When a Cl atom (in Cl2Hf; bonded to Hf) of the adsorbed product of the step HfCl3* → HfCl2* + Cl* (earlier: HfCl4 dissociates at its bond to Cl) on pristine monoclinic HfO$_2$($\bar{1}$11) (coverage 0.76 per nm²) is calculated with HSE06 ΔSCF on r2SCAN+rVV10 geometries (remark: its lab check passed, but had no case like this; the product may have lower forms), the core-level Cl 2p3/2 binding energy (from the vacuum level of the adsorbate-free surface, calibrated to one measured line) is 203.84 eV.
We ran RPBE on r2SCAN+rVV10 geometries on one Ni atom adsorbed on 4% biaxially tensile-strained free-standing monolayer h-BN with a single B vacancy (remark: not checked against measurements; assumes that the spin changes freely; leaving the opening costs more) and found that its barrier to pass through the sheet from where it lands is 0.50 eV.
We ran r²SCAN on Ti substituting for In, with H added, near the a-HfO$_2$/a-In$_3$GaZn$_2$O$_8$ interface (3.1 Å into the amorphous In3GaZn2O8 from interface 1) (remark: one site in one model; this method missed its lab check) and found that its O-H bond length (charge state +2) is 0.979 Å, its harmonic O-H stretch wavenumber (charge state +2) is 3471 cm-1, its anharmonic O-H stretch wavenumber (charge state +2) is 3223 cm-1, its harmonic O-D stretch wavenumber (charge state +2) is 2527 cm-1 and its anharmonic O-D stretch wavenumber (charge state +2) is 2396 cm-1.
We ran r2SCAN+rVV10 on Al-doped monoclinic ZrO$_2$ (P21/c) with Al on 6.25% of cation sites and charge-compensating vacancies on 1.56% of O sites (clamped to the polar phase's (111) plane at +3% biaxial strain, in its own lowest orientation, one quasi-random Zr30Al2O63 cell) and found that its volume per cation site is 34.08 Å³ and its mean in-plane stress (positive if tensile) is -0.2 GPa.
When hexagonal wurtzite Al$_{0.75}$Sc$_{0.25}$N with a cation-site Mg fraction of 4.17% and an anion-site O fraction of 4.17% (stress-free, one quasi-random Al34Sc12Mg2N46O2 cell, lowest unconstrained path found for polarization reversal in 48 formula units) is calculated with HSE06 on r2SCAN+rVV10 geometries (remark: not checked against measurements), the switching barrier is 70.3 meV per formula unit.
We ran optB88-vdW//rev-vdW-DF2 on the reaction cyclo[CH(SiCl3)CHCHCHCH]* → cyclo[CH(SiCl2)CHCHCHCH]* + Cl* on Si-terminated TiSi(210) (axes b < c < a) (remark: the same calculation in rev-vdW-DF2 missed its lab check) and found that its activation barrier from the adsorbed reactant is 0.73 eV and its energy of the transition state relative to the gas-phase reactant is -0.40 eV.
We ran r2SCAN-D4/SMD//B3LYP-D4 with no outer waters and a literature proton hydration energy on the aqueous half-reaction [SnCl4(H2O)2] + 2 e⁻ ⇌ [SnCl4]²⁻ + 2 H2O (remark: the same calculation in ωB97M-V/SMD missed its lab check; the method's mean absolute error on like measurements is 0.26 V) and found that its standard reduction potential vs SHE is 0.10 V.
When MoCl5 adsorbed on a full inhibitor layer of (dimethylamino)trimethylsilane (bound by SiMe3(NMe2) + H* → SiC3H9* + C2H7N; 2.0 per nm²) on OH- and NH-terminated β-Si$_3$N$_4$(0001) (6.0 OH/nm², 6.0 NH/nm²) (1.50 nm² cell) is calculated with transition-state theory on HSE06-D3(BJ)//r2SCAN+rVV10 (remark: not checked against measurements; the slab has a lower form; with estimated vibrations), the log10 of the rate constant of molecular desorption in s⁻¹ (250 °C) is 12.3.
We ran optB88-vdW//rev-vdW-DF2 on Ir(hfac)(CO)2 adsorbed on Ir(211) (hfac: hexafluoroacetylacetonate) (remark: the same calculation in rev-vdW-DF2 missed its lab check; some starts fell apart, so it may be short-lived) and found that its adsorption energy (negative if bound) is -4.12 eV and its formation energy (against Ir(s), CH4(g), H2O(g), HF(g) and H2(g)) is 9.48 eV.
When the reaction Al (adatom) + Si (top layer) → Al (top layer) + Si (adatom) (incorporation of an adatom) on adsorbate-free Si(001)-(2×1) (2.36 nm² cell) is calculated with r2SCAN+rVV10, the mean length of the Al atom's bonds to the host (as an adatom) is 2.57 Å and the mean length of the Al atom's bonds to the host (in the top layer) is 2.41 Å.
We ran harmonic transition-state theory on optB88-vdW//rev-vdW-DF2 on the reaction RhCl* + H* → Rh* + HCl* on Al/Rh-terminated RhAl(110) (remark: the same calculation in rev-vdW-DF2 missed its lab check on barriers) and found that its log10 of the forward rate constant in s⁻¹ (200 °C, per site at unit coverages) is -1.9, its log10 of the forward rate constant in s⁻¹ (300 °C, per site at unit coverages) is 0.9, its log10 of the forward rate constant in s⁻¹ (400 °C, per site at unit coverages) is 2.9 and its log10 of the backward rate constant in s⁻¹ (300 °C, per site at unit coverages) is 11.4.
When an ordered monolayer of the alkyne C6H10 (R-C≡CH → RCC* + ½ H2, R = butyl) on bare Mo(110) (3.58 molecules per nm², 1 per cell) is calculated with rev-vdW-DF2 (remark: this kind of calculation missed its lab check; such tilts were far too large), the tilt of the tails from the surface normal is 49 degrees.
We ran DD-PBE0 on interstitial oxygen in amorphous indium gallium zinc oxide (In:Ga:Zn = 1:2:1) (at a site where it rests at charge 0 as a peroxide ion, with O bonded to Ga at 1.89 Å, Zn at 2.09 Å, and O bonded to Zn at 2.03 Å, In at 2.16 Å) (remark: a learned potential made the glass; not checked against measurements, and a related check on crystals missed; one site in one model) and found that its transition level below conduction band (0/-2) is 1.57 eV and its transition level above valence band (0/-2) is 2.38 eV.
When interstitial H in amorphous In-Zn oxide (In:Zn = 5:1) (174-atom sample no. 5, Fermi level at the conduction band minimum, against ½H2) is calculated with HISS (remark: a learned potential made the glass; the activation energy is too high, to judge by measurements), the lowest formation energy plus long-range migration barrier (charge +1) is 0.10 eV.
We ran ωB97X-D3(BJ) on gaseous GaMe2(AsH3)⁺ (singlet, cation of: (arsine)dimethylgallium) and found that its Ga-C distance (center to ligand) is 1.929 Å, its Ga-As distance is 2.588 Å, its smallest As-Ga-C angle is 105 degrees, its largest As-Ga-C angle is 106 degrees and its C-Ga-C angle is 148 degrees.
When W substituting for Ga, with H added, near the a-HfO$_2$/a-InGa$_3$Zn$_2$O$_8$ interface (5.8 Å into the amorphous InGa3Zn2O8 from interface 1) is calculated with HSE06 (remark: one site in one model; the glass itself may hold the carrier; includes a wider rearrangement of the stack; this method missed its lab check), the transition level above valence band of amorphous InGa3Zn2O8 (+4/+3) is 2.67 eV.
When the gas-phase dissociative electron attachment e⁻ + Ni(CO)3(NMe3) → Ni(CO)3⁻ + NMe3 is calculated with r2SCAN-D4//ωB97X-D3(BJ) (remark: not checked against measurements), the thermochemical threshold energy at 0 K is -0.53 eV.
We ran HISS on ordinary Si–Si bond in the vicinity of the Si(001)/SiO$_2$ interface (0.2 Å into the amorphous SiO2 from interface 2, total charge 0, reaction: Si-Si + HCl → Si-Cl + H-Si) (remark: one path at one site in one model; an end point may not be fully relaxed; more than one step, with one saddle converged; not checked against measurements) and found that its forward barrier is 2.92 eV.
We ran RPBE + defect scattering theory on a Pd$_{Al}$ center in cubic scandium trialuminide (Al$_3$Sc) [Pm$\bar{3}$m, No. 221] (remark: not checked against measurements) and found that its residual resistivity in the dilute limit is 10.7 μΩ cm per at.%.
We ran r2SCAN+rVV10//rev-vdW-DF2 on HCOO on Ru(10$\bar{1}$5) (1.35 nm² cell) (remark: lies above a mixture of thinner and denser layers in rev-vdW-DF2) and found that its mean formation energy per adsorbate (8.1 per nm², against H2O(g), CH4(g) and H2(g)) is 0.86 eV.
When the reaction Ta(SiCl$_3$)Cl$_4$(g) + e⁻ → TaCl$_4$⁻(g) + SiCl$_3$(g) is calculated with r2SCAN-D4//ωB97X-D3(BJ) (remark: not checked against measurements; a ground state's spin is unsure), the thermochemical threshold energy at 0 K is 0.16 eV.
We ran ωB97M-V//ωB97X-D3(BJ) on the gas-phase dissociative electron attachment e⁻ + CH2NHMe → CH2=NH + CH3⁻ (parent molecule: methylaminomethyl radical) (remark: not checked against measurements) and found that its thermochemical threshold energy at 0 K is 0.83 eV.
We ran HSE06 ΔSCF on r2SCAN+rVV10 geometries on a surface O atom (bonded to 2 La, and to Hf of the adsorbate; 0.2 Å below the adsorbate-free surface's top heavy atom; one of 2 alike) beside the adsorbed product of the step O-H* + O-Hf(NMe2)3* → (O)2Hf(NMe2)2* + HNMe2 (earlier: Hf(NMe2)4 binds at O-H and loses NMe2 as HNMe2) on hydroxylated hexagonal La$_2$O$_3$(0001) surface at a coverage of 10.0 OH nm⁻² (coverage 0.83 per nm²) (remark: its lab check passed, but had no case like this; one of several forms of this termination; the surface is metastable, as it has a lower form; the product may have lower forms; a little less sure, as it converged slowly) and found that its core-level O 1s binding energy (from the vacuum level of the adsorbate-free surface, calibrated to one measured line) is 532.47 eV.
We ran rev-vdW-DF2 on cyclo[C(CH$_2$CH$_3$)(SiCl)CHCHCHCH] on Ru/Si-terminated CsCl-type RuSi(110) and found that its shortest bond from adsorbate Si to surface Ru is 2.44 Å, its shortest bond from adsorbate Si to surface Si is 2.58 Å, its shortest bond from adsorbate C to surface Ru is 2.26 Å, its longest C-C bond length within the adsorbate is 1.57 Å, its C-Si bond length within the adsorbate is 2.00 Å and its Si-Cl bond length within the adsorbate is 2.11 Å.